r2SCAN+rVV10 predicts that AgZnInTe3 [Cm, #8] has a bulk modulus of 47 GPa.
r2SCAN meta-GGA gives NbVRhPt [Pmmm, #47] a states at the Fermi level of 0.64 per eV per atom.
r2SCAN meta-GGA gives Sc2MoInC [P4/mmm] a plasma frequency of 2.95 eV, a rms Fermi velocity of 3.41 ×10⁵ m/s, a resistivity times mean free path of 22.2 ×10⁻¹⁶ Ω m², a lowest plasma frequency of 2.35 eV, a highest plasma frequency of 3.89 eV and a resistivity times mean free path along best axis of 13.8 ×10⁻¹⁶ Ω m².
r2SCAN meta-GGA predicts that Sr3ScZn4 [P4/mmm, #123] has an elastic constant (C11) of 57.6 GPa, an elastic constant (C12) of 28.1 GPa, an elastic constant (C13) of 22.3 GPa, an elastic constant (C33) of 67.9 GPa, an elastic constant (C44) of 25.3 GPa and an elastic constant (C66) of 32.4 GPa.
r2SCAN meta-GGA gives Y3Ir2Si4 [C2/m] a nearest neighbours (Ir–Si) of 2.31 Å, a nearest neighbours (Y–Si) of 3.08 Å and a nearest neighbours (Y–Ir) of 3.09 Å.
r2SCAN meta-GGA gives Pd5PtCu4 [P4/mmm, #123] a volume of 14 Å³/atom.
r2SCAN+rVV10 gives C6H3Br3N2 [Pca2_1, #29] a computed least direct gap of 3.78 eV.
r2SCAN meta-GGA predicts that Ag5In [Amm2] has a unscreened plasma energy of free electrons of 7.13 eV, a least unscreened plasma energy over polarisations of 6.78 eV, a lowest plasmon of 7.58 eV, a plasmonic quality −ε1/ε2 at 633 nm of 2.0, a sunlight absorbed by an opaque piece of 16 % and a daylight through a 10 nm film of 33 %.
r2SCAN+rVV10 predicts that C13H12ClN3O3S [P-1, #2] has a formation energy of -0.2 eV/atom.
r2SCAN meta-GGA gives Hf6IrSb2 [P-62m, #189] an electrons per atom (filled shells, Hf 5d) of 3.1, a band centre from the Fermi level (filled shells, Hf 5d) of -2.12 eV, an electrons per atom (filled shells, Ir 5d) of 7.8, a band centre from the Fermi level (filled shells, Ir 5d) of -3.60 eV, an electrons per atom (filled shells, Sb 5s) of 1.4 and a band centre from the Fermi level (filled shells, Sb 5s) of -10.59 eV.
r2SCAN+rVV10 shifted to the HSE06 gap predicts that CsZn2NpCl8 [R-3, #148] has an onset of direct absorption at 1 per μm of 4.92 eV, a computed onset above band gap of 1.05 eV, an onset of direct absorption at 10 per μm of 5.10 eV, a direct absorption at 589 nm of 0.00 per μm and an efficiency of an ideal solar cell 0.5 μm thick by direct absorption of 0.0 %.
HSE06 hybrid DFT gives CaNi2O4 [Pbcm, #57] a computed band gap of 1.6 eV.
r2SCAN+rVV10 predicts that Na2Pb3UTe6 [C2/m, #12] has an electrons per atom (filled shells, Te 5s) of 1.7, a band centre from the valence band top (filled shells, Te 5s) of -10.65 eV, an electrons per atom (filled shells, Te 5p) of 4.5 and a band centre from the valence band top (filled shells, Te 5p) of -2.03 eV.
r2SCAN+rVV10 predicts that BaGe2Te4 [I4/m] has a quadrupole coupling size (Ge) of 4.37 MHz, a highest NQR line (Ge) of 0.728 MHz, a field gradient Vzz (Te) of -41.7 ×10²¹ V/m² and a field gradient's asymmetry (Te) of 0.67.
r2SCAN meta-GGA gives RuPdGa2 [P4/mmm, #123] a volume of 14 Å³/atom.
r2SCAN meta-GGA gives TiPd4Cu [C2/m, #12] a nearest neighbours (Pd–Cu) of 2.63 Å and a nearest neighbours (Ti–Pd) of 2.63 Å.